{"formula": "crystalline Hf3TiN4 on amorphous Al2O3 with 7 O/nm² between them", "xc": "r²SCAN", "remark": "a learned potential made the glass; this method failed its lab check", "EWF [eV]": 4.628}